Calculated properties

LAK on r2SCAN geometries predicts that a Ga atom (bonded to 4 O; 3.70 Å from the defect) at interstitial H (charge +1; as a hydroxyl; nearest metals Zn at 2.6 Å, In at 2.6 Å, In at 2.7 Å, Zn at 2.9 Å and Zn at 3.1 Å) in amorphous InGaZnO4 of low density (5.24 g/cm³) (remark: such values missed their lab check; a learned potential made the glass) has a ⁷¹Ga quadrupolar coupling constant C_Q of 19.3 MHz.